{"formula": "tetragonal Si2W", "sg": "I4/mmm", "case": "substitutional W on the Si sublattice paired with a single Si vacancy", "xc": "DFT-PBEsol", "remark": "the same calculation in r2SCAN missed its lab check on diffusion in compounds; a lower path may exist; may not be converged with the cell's size", "c-axis diffusion activation energy Q, E_f + Em, stoichiometric composition at 300 °C [eV]": 8.31}